Simulation summary

HSE06 on r²SCAN+rVV10 geometries gives Pb-substituted Pbca Hf0.5Zr0.5O2 (antipolar orthorhombic), Pb/(all cations) = 3.12%, compensating O vacancy site fraction = 1.56% (zero pressure, one Zr16Hf15PbO63 SQS) (remark: not checked against measurements) a top of the occupied states relative to that of the polar Pca2_1 phase, anion-aligned of 0.00 eV and a conduction band edge relative to that of the polar Pca21 phase, with levels aligned at the anions of 0.05 eV.

HSE06 on r²SCAN+rVV10 geometries predicts that (Ga, Ta):ZrO2, antipolar orthorhombic Pbca, Ga/(all cations) = 12.5%, Ta/(all cations) = 12.5% (zero pressure, one Zr24Ga4Ta4O64 SQS) (remark: not checked against measurements) has a top of the occupied states relative to that of the polar Pca2_1 phase, anion-aligned of -0.10 eV and a conduction band edge relative to that of the polar Pca21 phase, with levels aligned at the anions of -0.17 eV.

HSE06 on r²SCAN+rVV10 geometries predicts that HfO2 in the orthorhombic Pbcn structure with 12.5% Ga and 12.5% Nb substitution on the cation sublattice (zero pressure, one Hf24Ga4Nb4O64 SQS) (remark: not checked against measurements) has a top of the occupied states relative to that of the polar Pca2_1 phase, anion-aligned of -0.30 eV and a conduction band edge relative to that of the polar Pca21 phase, with levels aligned at the anions of -0.01 eV.

HSE06 on r²SCAN+rVV10 geometries predicts that P42/nmc ZrO2 containing 6.25 cation% Mo and compensating cation vacancies on 3.12% of the cation sites (zero pressure, one Zr29Mo2O64 SQS) (remark: not checked against measurements) has a top of the occupied states relative to that of the polar Pca2_1 phase, anion-aligned of -0.13 eV and a conduction band edge relative to that of the polar Pca21 phase, with levels aligned at the anions of 0.15 eV.

HSE06 on r²SCAN+rVV10 geometries gives monoclinic (P21/c) Hf0.25Zr0.75O2 with Ge on 6.25% of the cation sites (stress-free, one quasi-random Zr23Hf7Ge2O64 cell) (remark: not checked against measurements) a top of the occupied states relative to that of the polar Pca2_1 phase, anion-aligned of 0.03 eV and a conduction band edge relative to that of the polar Pca21 phase, with levels aligned at the anions of -0.24 eV.

HSE06 on r²SCAN+rVV10 geometries predicts that the monoclinic polymorph of HfO2 (space group P21/c) (under no external stress) (remark: not checked against measurements) has a top of the occupied states relative to that of the polar Pca2_1 phase, anion-aligned of 0.05 eV and a conduction band edge relative to that of the polar Pca21 phase, with levels aligned at the anions of -0.39 eV.

HSE06 on r²SCAN+rVV10 geometries predicts that m-phase Hf0.5Zr0.5O2 (P21/c), Ge dopant at 6.25% of cation sites, non-charge-compensated O vacancies at 3.12% of O sites (zero pressure, one Hf15Zr15Ge2O62 SQS) (remark: not checked against measurements) has a top of the occupied states relative to that of the polar Pca2_1 phase, anion-aligned of 0.23 eV and a conduction band edge relative to that of the polar Pca21 phase, with levels aligned at the anions of -0.17 eV.

HSE06 on r²SCAN+rVV10 geometries predicts that tetragonal (P42/nmc) Hf0.5Zr0.5O2 with Gd on 6.25% of the cation sites, Ge on 3.12% of the cation sites and compensating vacancies on 1.56% of the O sites (stress-free, one quasi-random Zr15Hf14Gd2GeO63 cell) (remark: not checked against measurements; 4f levels left out) has a top of the occupied states relative to that of the polar Pca2_1 phase, anion-aligned of -0.16 eV and a conduction band edge relative to that of the polar Pca21 phase, with levels aligned at the anions of 0.42 eV.